{"compound": "NH2/NH-terminated β-Si3N4(10-10) (4.5 NH2 nm⁻², 4.5 NH nm⁻²)", "system": "band of the Si-N stretch of NH2 bonded to Hf and Si (mixed with the rock of NH2 bonded to Hf and Si; one mode per cell) at the reacting site after the step N-H* + HfCl4 → N-HfCl3* + HCl, simulation cell of 1.3 nm²", "method": "DFT (PBEsol)", "remark": "the product may have lower forms", "average length of the stretching bonds [Å]": 1.800}
{"compound": "cubic Y2O3", "system": "Hf substitutional on Y (Hf_Y), yttrium site having 6 oxygen neighbours, mean distance 2.28 Å, excess of spin-up over spin-down worth 1 μB at charge 0 and 0 μB at charge -1, charge -1 relaxed to a metastable form", "method": "DD-r²SCAN + one-dimensional multiphonon theory with HSE06 coupling", "remark": "a lower electronic state was found; such values missed their lab check badly, and real capture can be far faster", "direct nonradiative multiphonon electron capture cross section at T = 300 K, initial charge state 0 [cm²]": 1.4e-14}
{"compound": "amorphous InGaO_x (In/Ga = 2/1)", "system": "O atom (neighbours Ga at 1.93 Å (which has 4 O), In at 2.10 Å (6 O), In at 2.17 Å (6 O), In at 2.34 Å (7 O)), sample 4, generated by quenching, no defect introduced", "method": "LAK ΔSCF on r²SCAN geometries", "remark": "not checked against measurements; a learned potential made the glass", "O 1s core-level binding energy shift relative to the O average in the defect-free film [eV]": 0.10}
{"compound": "reaction C6H6* → cyclo[CCHCHCHCHCH]* + H* on Si-terminated Mo3Si(110) precovered with 17.7 Si per nm²", "system": "A = 1.35 nm²", "method": "RPBE//rev-vdW-DF2", "remark": "the search may have missed a lower arrangement of the layer; the reactant is unbound in this method, so this means little", "Ea from the adsorbed reactant [eV]": 0.91}
{"compound": "bare, unpassivated (101) surface of the anatase polymorph of TiO2", "system": "surface Ti atom (bonded to 5 O, and to I of the adsorbate; 0.6 Å below the adsorbate-free surface's top heavy atom) beside reacted SiH2I2 (split into H2ISi (on O and Ti) and I (on Ti)), surface coverage 0.86 nm⁻²", "method": "PBEsol ΔSCF on r²SCAN+rVV10 geometries", "remark": "its lab check passed, but had no case like this; its calibration, in a metal, may not carry over; other products may be lower; less sure for a transition metal in a compound", "Ti 2p3/2 BE (vs. E_vac of the adsorbate-free surface, one-point calibration to experiment) [eV]": 462.79}
{"compound": "unsupported 6-cation-layer (001) slab cleaved from ferroelectric o-HfO2 (Pca21)", "system": "polar axis [001], 3 H2O added to each side of the 26 Å² surface cell, positive and negative refer to the as-cut polarization", "method": "one-shot HSE06 on r²SCAN+rVV10 orbitals and geometries", "remark": "not checked against measurements; the film left that phase as it relaxed, and what it became depends on the search", "surface excess energy per unit area relative to the parent crystal and gaseous H2O at 0 K, averaged over both sides [J/m^2]": -0.413, "E_rel w.r.t. monoclinic P21/c bulk and H2O(g) at 0 K [meV per cation]": -40.8}
{"compound": "F-43m ZnTe with [N_Te] = 1.1×10²¹ cm⁻³ (6.25% of Te sites)", "system": "periodically repeated neutral impurity, at the pure host's r2SCAN+rVV10 lattice constants, SOC not included", "method": "r2SCAN meta-GGA", "remark": "not checked against measurements", "EF depth below EV (undoped host in the RBA, same hole density p) [eV]": 0.252, "g(EF) of the undoped host in the rigid-band model at equal hole concentration [per eV per cm³]": 7e+21}
{"compound": "hydroxylated α-cristobalite SiO2(101) (single silanols, 4.9 OH/nm²)", "system": "band of the bend of OH bonded to Hf and Si (one mode per cell) at the reacting site before the step O-HfCl3* + MeNH2 → O-HfCl2(NHMe)* + HCl (earlier: HfCl4 binds at O-H and loses Cl as HCl), simulation cell of 1.6 nm²", "method": "r²SCAN+rVV10", "remark": "such values missed their lab check in r2SCAN+rVV10", "harmonic vibrational wavenumber ν̃ [1/cm]": 1136, "harmonic frequency with H replaced by D [1/cm]": 870}
{"compound": "Si(100)-(2×1), with one H on each dimer atom", "system": "etch step (*Si)2(*SiH)Si• + PF5(g) → (*Si)2(*SiH)SiF + PF4(g) (the dangling bond taking F from PF5), 1.18 nm² cell", "method": "rev-vdW-DF2//r²SCAN+rVV10", "remark": "not checked against measurements; other bonds change too", "ΔE (separated reactants → separated products) [eV]": -0.38, "E(adsorbed products) − E(separated reactants) [eV]": -0.79, "energy required to desorb the volatile reaction product [eV]": 0.41}
{"compound": "noncentrosymmetric orthorhombic Pca2₁ polymorph of Hf0.5Zr0.5O2", "system": "(101) thin film, in-plane biaxial strain +1%, one Hf16Zr16O64 quasirandom supercell, homogeneous ferroelectric switching along the polar/spacer layer-exchange path", "method": "DFT (PBEsol)", "remark": "not checked against measurements", "spontaneous polarization Ps (half the switched charge along c) [μC cm⁻²]": 52.0}
{"compound": "gaseous Ru(CO)4(py)⁻", "system": "doublet, in loosely held pieces, anion of: tetracarbonyl(pyridine)ruthenium", "method": "ωB97X-D3(BJ)", "ZPE correction [eV]": 3.315}
{"compound": "GaF3(s)", "space_group": "R-3c", "system": "etch reaction GaF3(s) + 2 NMe3(g) → GaF3(NMe3)2(g)", "method": "r²SCAN+rVV10", "overall reaction energy per atom removed [eV]": -0.27}
{"compound": "amorphous In-Ga oxide (In:Ga = 3:1)", "system": "O atom (bonded to 3 In and 1 Ga at 2.02 to 2.64 Å), defect-free, quenched sample 5", "method": "HSE06 on r²SCAN geometries", "remark": "such values missed their lab check; a learned potential made the glass", "C_Q(¹⁷O) [MHz]": 2.78}
{"compound": "gaseous Sc(NH2)(OEt)2", "system": "name: amidodiethoxoscandium", "method": "binary-encounter-Bethe (BEB) theory on Hartree-Fock orbitals with an ωB97M-V threshold", "remark": "not checked against measurements", "total electron ionization cross section at 10 eV [Å²]": 0.175, "total electron ionization cross section at 12 eV [Å²]": 0.668, "total electron ionization cross section at 15 eV [Å²]": 2.28, "total electron ionization cross section at 20 eV [Å²]": 6.33, "total electron ionization cross section at 30 eV [Å²]": 12.5, "total electron ionization cross section at 50 eV [Å²]": 18.0}
{"compound": "GaP", "system": "Mg-O pair (Mg_Ga–O_P), charge -2, Cs symmetry, local vibrational mode: the highest of 4", "method": "r2SCAN meta-GGA", "ω_harm [1/cm]": 564, "harmonic frequency calculated in the 64-atom host supercell with one k-point [1/cm]": 561, "¹⁸O-labelled mode wavenumber in the harmonic approximation (label replacing the ¹⁶O of the defect) [1/cm]": 536}
{"compound": "GaSb", "space_group": "F-43m, no. 216", "system": "interstitial Zn at the core of the 30° Shockley partial dislocation with Sb core atoms, Burgers vector 1/6⟨112⟩, line along ⟨110⟩, glide plane (111), core structure: glide set, with its core atoms paired along the line, one defect per 17.3 Å of line", "method": "r2SCAN meta-GGA", "remark": "this method missed its lab check in Si", "binding energy to the dislocation in charge state 0 (positive = attractive) [eV]": 1.11}
{"compound": "loss of one hydrogen atom from CH3* to give CH2* + H* on Ru(10-15) precovered with CH3 at 7.4 per nm²", "system": "A = 1.35 nm²", "method": "optB88-vdW//rev-vdW-DF2", "remark": "the same calculation in rev-vdW-DF2 missed its lab check on clean surfaces' barriers", "Ea from the adsorbed reactant [eV]": 0.47, "reverse activation energy relative to the separately adsorbed products [eV]": 0.59, "transition-state energy relative to that on the clean surface, both referenced to the gas phase [eV]": 0.75}
{"compound": "amorphous GaZnO_x (Ga/Zn = 1/5)", "system": "Ga atom (bonded to 4 O; 3.69 Å from the defect) at an O vacancy (charge 0; the missing O was bonded to 1 Ga and 3 Zn; nearest metals Ga at 1.6 Å, Zn at 1.7 Å, Zn at 2.6 Å, Zn at 2.8 Å and Ga at 3.2 Å)", "method": "HSE06 on r²SCAN geometries", "remark": "such values missed their lab check; a learned potential made the glass", "NQCC C_Q for Ga-71 [MHz]": -13.3}
{"compound": "ZrSSe on SnSe2 with the S plane at the interface (S-Zr-Se upward), sliding from AbC AbC to AbC BcA stacking", "system": "stacking listed bottom to top, anions in uppercase, layers strained to a common in-plane lattice constant", "method": "DFT-LDA", "remark": "not checked against measurements; the LDA lacks long-range dispersion", "interlayer binding energy in AbC AbC stacking [meV Å⁻²]": 11.96}
{"compound": "ZnO", "system": "Li-S pair (Li_Zn–S_O), most stable configuration of each charge state", "method": "DD-r²SCAN", "remark": "not checked against measurements", "relaxation volume ΔV_rel of the +1 charge state, Fermi energy at the valence band edge [Å³]": 10.8, "relaxation volume (charge state +1, electron reservoir at the CBM) [Å³]": 13.3, "rate of change of the formation energy with equibiaxial tensile strain in (001), charge +1, Fermi level at the top of the valence band [meV/%]": -147, "rate of change of the formation energy with uniaxial-stress tensile strain along [100], q = +1, Fermi energy at the valence band edge, lowest value over orientations [meV/%]": -48, "max ∂E_form/∂ε for [100] uniaxial stress, tension positive, maximum taken over orientations, charge state q = +1, εF = VBM [meV/%]": -36}
{"compound": "reaction Hf(CpH)Cl* → Hf(CpH)* + Cl* on Hf/N-terminated HfN(100)", "method": "RPBE//rev-vdW-DF2", "Ea from the adsorbed reactant [eV]": 0.89}
{"compound": "amorphous In-Zn oxide (In:Zn = 5:1)", "system": "In atom (bonded to 6 O; to 5 O without the defect; 3.12 Å from the defect) at interstitial H (charge -1; as a hydroxyl; nearest metals Zn at 2.4 Å, Zn at 2.4 Å, Zn at 2.5 Å, In at 2.5 Å and In at 3.1 Å)", "method": "r2SCAN meta-GGA", "remark": "not checked against measurements; a learned potential made the glass; metals trap two of the electrons, and in HSE06 such forms are almost never as stable as charge +1; includes a lasting rearrangement of the glass; without the cell's charged background, about 0.2 eV higher per unit of positive charge; with the core hole its sign may differ", "ΔEB(In 1s, initial state) with respect to the pristine-film In average [eV]": -0.03, "defect-induced initial-state shift in the In 1s binding energy of the same atom [eV]": -0.39}
{"compound": "clean AlN(10-10) surface", "system": "surface Al atom (bonded to 3 N, and to N of the adsorbate; 0.1 Å above the adsorbate-free surface's top heavy atom) beside intact adsorbed SiH3(NMe2), surface coverage 1.08 nm⁻²", "method": "HSE06 ΔSCF on r²SCAN+rVV10 geometries", "remark": "its lab check passed, but had no case like this; its calibration, in a metal, may not carry over; at best metastable, as a reacted form is lower", "Al 2p3/2 BE (vs. E_vac of the adsorbate-free surface, one-point calibration to experiment) [eV]": 77.83}
{"compound": "TS of the ligand exchange ScBr3(g) + SiF4(g) → ScBr2F(g) + SiBrF3(g)", "system": "reaction path with spin multiplicity 1", "method": "ωB97X-D3(BJ)", "imaginary frequency magnitude [1/cm]": 82, "Hirshfeld fragment charge (first reactant) [e]": 0.11}
{"compound": "SiC", "space_group": "F-43m, no. 216", "system": "O interstitial at the C-core Lomer dislocation, Burgers vector 1/2⟨110⟩, line along ⟨110⟩, glide plane (001), core structure: 5/7 ring, one defect per 12.3 Å of line", "method": "r2SCAN meta-GGA", "remark": "the crystal between the cell's cores is strongly sheared", "shortest bond length of O at the dislocation core in the 0 charge state [Å]": 1.63, "Löwdin atomic charge of O at the dislocation core (defect charge state 0) [e]": -0.82, "separation between the most favourable binding site and the centre of the dislocation core in charge state 0 [Å]": 0.7, "percentage excess in Voronoi volume, in the pristine core, at its preferred site in charge state 0 [%]": 5.5}
{"compound": "a-InGaZnO (In:Ga:Zn = 2:1:3)", "system": "O atom (bonded to 1 In, 1 Ga and 1 Zn; 2.69 Å from the defect) at an O vacancy (charge +2; the missing O was bonded to 3 In and 1 Zn; nearest metals In at 2.3 Å, In at 2.3 Å, In at 2.4 Å, Zn at 2.8 Å and Zn at 3.3 Å)", "method": "r2SCAN meta-GGA", "remark": "such values missed their lab check; a learned potential made the glass", "C_Q(¹⁷O) [MHz]": 5.36, "electric field gradient asymmetry parameter": 0.58}
{"compound": "bixbyite In2O3", "system": "Be substitutional on In (Be_In), C2 In site, q = +3, off-center Be after relaxation", "method": "PBEsol (partly with r²SCAN force constants) + T-matrix", "remark": "not checked against measurements; the defect's scattering is probably a little low; a charged defect's resonance can depend on the cell's size", "lowest phonon resonance frequency (sharp or broad resonance) in the scattering phase shifts [THz]": 2.2}
{"compound": "InP", "system": "Au substitutional on In (Au_In), most stable configuration of each charge state", "method": "DD-r²SCAN", "remark": "the spin is unsure", "acceptor ionization energy (0/-) [eV]": 0.52, "shift per unit pressure of the (0/-1) defect level measured from the valence band edge, ET − EV [meV/GPa]": -1, "d[EC − ε(0/-1)]/dP [meV/GPa]": 89}
{"compound": "Ti2CN", "space_group": "I4_1/amd, no. 141", "system": "diffusion of interstitial Cr, chemically ordered alloy", "method": "PBEsol on r²SCAN geometries", "remark": "not checked against measurements", "activation energy for migration in the [100] direction [eV]": 0.63, "migration barrier in all three dimensions [eV]": 1.03, "transition-state solution energy of Cr, highest saddle, vs. elemental bulk Cr [eV]": 7.57}
{"compound": "gaseous MnEt(CO)5", "system": "name: pentacarbonyl(ethyl)manganese", "method": "PBE0-D3(BJ)//ωB97X-D3(BJ)", "remark": "not checked against measurements", "adiabatic EA [eV]": 0.67, "vertical photodetachment energy of the anion [eV]": 2.04}
{"compound": "a-InGaZnO (In:Ga:Zn = 1:1:4)", "system": "O atom (bonded to 4 Zn; 3.71 Å from the defect) at an O vacancy holding one H (charge +1; as H on metal; the missing O was bonded to 1 Ga and 2 Zn; nearest metals Ga at 1.8 Å, Zn at 2.1 Å, Zn at 2.8 Å, Zn at 3.2 Å and Zn at 3.3 Å)", "method": "HSE06 on r²SCAN geometries", "remark": "such values missed their lab check; a learned potential made the glass", "C_Q(¹⁷O) [MHz]": -2.25}
{"compound": "In(OH)2(H2O)-AsH2 + H2O2 reaction in water (In–As bond oxidation, cluster model of InAs)", "system": "6 additional explicit water molecules, 1 M etchant, stepwise oxidation", "method": "r²SCAN-D4/SMD//B3LYP-D4", "remark": "this method missed its lab check; includes the metal's uptake of water; the metal may hold too few waters", "Gibbs free energy of the reactant complex relative to the separated reactants at 25 °C [kJ mol⁻¹]": -39.2, "free energy of activation from the separated reactants to the first transition state at 25 °C (In–O bond formation with 2 hydrogen transfers) [kJ mol⁻¹]": -7.6, "ΔG(INT) relative to isolated reactants (bond unbroken, new metal-bound group other than H₂O, T = 25 °C) [kJ mol⁻¹]": -28.1, "Gibbs free energy change from the free reactants to the second transition state (As–O bond forms as the In–As and O–O bonds break and hydrogen is transferred) at 25 °C [kJ mol⁻¹]": 33.3, "ΔGPC relative to isolated reactants (T = 25 °C) [kJ mol⁻¹]": -289.8}